C9H10N4O2 (space group P-1) by r2SCAN+rVV10 -> electron effective mass at 19° from the normal to the bc plane 1.6 m₀, electron effective mass at 2° from [1−1−1] 4.4 m₀
rhombohedral GaMo4Se8 by r²SCAN -> mn* parallel to the (001) plane 10 m₀, effective electron mass in the c direction 13 m₀
ZrHSI (space group R3m) by r2SCAN+rVV10 -> mn* parallel to the (001) plane 2.1 m₀, effective electron mass in the c direction 0.54 m₀
C2H8N10O2 (space group P21/c, No. 14) by r2SCAN+rVV10 -> electron effective mass along a direction 6° from [100] 3.3 m₀, electron effective mass at 6° from c* 16 m₀
Cd4 O5 Pb1 (space group I4/m, No. 87) by r²SCAN -> mn* parallel to the (001) plane 1.3 m₀, effective electron mass in the c direction 0.59 m₀
C11H16ClN5O2 (space group Cc) by r2SCAN+rVV10 -> effective electron mass in the c direction 5.4 m₀
Hf1 Li3 Se6 V2 (space group C2/m, No. 12) by r²SCAN -> electron effective mass me* along the b direction 15 m₀, electron effective mass along a direction 2° from [100] 32 m₀
Cs1 F3 O2 W1 (space group Imma, No. 74) by r²SCAN -> me* along a 2.5 m₀, electron effective mass me* along the b direction 2.6 m₀, effective electron mass in the c direction 31 m₀
Hf1 Mn1 O4 (space group P2/c, No. 13) by r2SCAN+U -> electron effective mass at 4° from [10−1] 1.4 m₀, electron effective mass at 7° from [101] 2.3 m₀, electron effective mass me* along the b direction 4.6 m₀
Bi1 F7 Sn1 (space group P21/c, No. 14) by r²SCAN -> electron effective mass me* along the b direction 0.74 m₀, electron effective mass along a direction 20° from [100] 0.91 m₀, electron effective mass at 20° from c* 2.3 m₀
Mn1 O13 Te6 (space group R-3, No. 148) by r2SCAN+U -> mn* parallel to the (001) plane 3.3 m₀, effective electron mass in the c direction 6.2 m₀
C36H30I2P2Pd (space group P-1, No. 2) by r2SCAN+rVV10 -> electron effective mass along [1−10] 1.4 m₀, electron effective mass at 7° from c* 18 m₀
O7 P2 W1 (space group P21, No. 4) by r2SCAN+U -> me* along a 3.2 m₀, electron effective mass me* along the b direction 22 m₀
TlOCl (space group Pmmn) by r2SCAN+rVV10 -> me* along a 0.24 m₀, electron effective mass me* along the b direction 0.28 m₀, effective electron mass in the c direction 0.35 m₀
Cs2 Li1 S4 V1 (space group Fddd, No. 70) by r2SCAN+rVV10 -> me* along a 1.1 m₀, electron effective mass me* along the b direction 2.3 m₀, effective electron mass in the c direction 2.4 m₀
C8H6N2 (space group P212121) by r2SCAN+rVV10 -> electron effective mass me* along the b direction 5.4 m₀, me* along a 31 m₀, effective electron mass in the c direction 44 m₀
C4H4N4O2Zn (space group P21/c, No. 14) by r2SCAN+rVV10 -> electron effective mass at 11° from [101] 3.5 m₀, electron effective mass at 5° from [10−1] 10 m₀, electron effective mass me* along the b direction 18 m₀
Cl1 Cu2 H3 O3 (space group Pnma, No. 62) by r²SCAN -> me* along a 2.3 m₀, effective electron mass in the c direction 10 m₀, electron effective mass me* along the b direction 37 m₀
Na2PrSmSe4 (space group P2/m) by r2SCAN+rVV10 -> electron effective mass along a direction 6° from [100] 0.46 m₀, electron effective mass me* along the b direction 0.48 m₀, electron effective mass at 6° from c* 0.66 m₀
Al1 Ba1 F6 Rb1 (space group P-31c, No. 163) by r²SCAN -> mn* parallel to the (001) plane 0.67 m₀, effective electron mass in the c direction 0.46 m₀
P2 Se6 Te1 (space group R3, No. 146) by r2SCAN+rVV10 -> mn* parallel to the (001) plane 1.7 m₀, effective electron mass in the c direction 2.1 m₀
CsCmPo2 (space group R-3m, No. 166) by r2SCAN+rVV10 -> mn* parallel to the (001) plane 0.47 m₀, effective electron mass in the c direction 0.90 m₀
CmSb5O12 (space group R-3m, No. 166) by r²SCAN -> mn* parallel to the (001) plane 1.5 m₀, effective electron mass in the c direction 1.7 m₀
C36H42Cr (space group C2, No. 5) by r2SCAN+rVV10 -> electron effective mass at 22° from c* 4.1 m₀, electron effective mass me* along the b direction 19 m₀
Mg1 Na2 Pu1 Te4 (space group P2/m, No. 10) by r2SCAN+rVV10 -> electron effective mass along a direction 7° from [100] 3.6 m₀, electron effective mass me* along the b direction 7.6 m₀, electron effective mass at 7° from c* 10 m₀
C6H10N8O12Sr (space group C2/c, No. 15) by r2SCAN+rVV10 -> electron effective mass along a direction 2° from [100] 6.4 m₀, electron effective mass me* along the b direction 20 m₀
F3 Fe5 O7 (space group Pmn21, No. 31) by r2SCAN+U -> effective electron mass in the c direction 2.3 m₀, electron effective mass me* along the b direction 3.1 m₀
NaO3 (space group Imm2) by r²SCAN -> me* along a 12 m₀, effective electron mass in the c direction 12 m₀, electron effective mass me* along the b direction 19 m₀
Pb2 S8 Sn3 (space group C2/m, No. 12) by r2SCAN+rVV10 -> electron effective mass at 6° from c* 0.42 m₀, electron effective mass me* along the b direction 0.67 m₀, electron effective mass along a direction 6° from [100] 1.7 m₀
K5AsS4Cl2 (space group Amm2) by r2SCAN+rVV10 -> electron effective mass me* along the b direction 0.90 m₀, effective electron mass in the c direction 2.0 m₀, me* along a 8.6 m₀
O2 S1 Sm2 (space group P-3m1, No. 164) by r²SCAN -> mn* parallel to the (001) plane 0.60 m₀, effective electron mass in the c direction 0.83 m₀
Co1 O6 Se1 Sr1 (space group C2, No. 5) by r2SCAN+U -> electron effective mass at 7° from the normal to the bc plane 4.3 m₀, electron m* at 7° relative to the c axis 19 m₀, electron effective mass me* along the b direction 49 m₀